Q: What does HSE06 give for interstitial lithium (Liᵢ) in quartz (silicon(IV) oxide) [No. 154] (charge 0, spin 1/2, about C1 symmetry, nucleus: O with 2 Si at 1.61 to 1.75 Å and 1 Li at 1.86 Å, 1.75 Å from the atom with the most spin) (remark: this charge is never the stable one; its structure isn't quite that of the measured centre)?
A: The principal ¹⁷O hyperfine value (smallest in size) is -10.5 MHz, the principal ¹⁷O hyperfine value (middle in size) is -10.8 MHz, the principal ¹⁷O hyperfine value (largest in size) is -13.7 MHz and the core-polarization part of the isotropic ¹⁷O hyperfine coupling is 0.25 MHz.

Task: estimate the HSE06 result for interstitial iron (Feᵢ) in m-hafnium(IV) oxide (charge +1, spin 3/2, about Ci symmetry, nucleus: O with 4 Hf at 2.17 to 2.27 Å, 2.61 Å from the atom with the most spin, mean of 2 alike).
Answer: principal ¹⁷O hyperfine value (smallest in size) -4.24 MHz, principal ¹⁷O hyperfine value (middle in size) -4.31 MHz, principal ¹⁷O hyperfine value (largest in size) -8.75 MHz and core-polarization part of the isotropic ¹⁷O hyperfine coupling 0.79 MHz